compound; symmetry; system; theory; remark; vacuum work function [eV]
AgAsS (001) surface; Pnma, No. 62; 14.8 Å thick film; HISS; -; 5.13
Sn6Mg5Ca; -; (010)-oriented film, thickness ≈ 14 Å, indexed as {110} in the underlying tetragonal cell, Li substituted for the outermost Mg; HSE06; doubtful; 3.67